Crystal & Symmetry & System & Method & Remark & ²⁷Al C$_{Q}$ [MHz] & Spin density integrated over the atom's Voronoi cell [electrons] \\
\hline
wurtzite AlN & P63mc & Ti on Al's site next to Zr on Al's site, charge -1, spin 1/2, about Cs symmetry, nucleus: Al with 4 N at 1.80 to 1.91 Å, 3.19 Å from the atom with the most spin, mean of 2 alike & DD-PBE0 on HSE06 geometries & the ground state is unsure & -4.80 & 0.008 \\
α-Al2O3 & R-3c & F on O's site next to Mg on Al's site, charge -1, spin 1/2, about C1 symmetry, nucleus: Al with 5 O at 1.83 to 2.00 Å, 2.69 Å from the atom with the most spin & DD-PBE0 on HSE06 geometries & this charge is never the stable one & -3.88 & 0.096 \\